According to DFT (PBEsol), intermetallic PtAg3 (space group Pm-3m) has a density of states within about 0.4 eV of the Fermi energy of 0.361 states/eV per atom.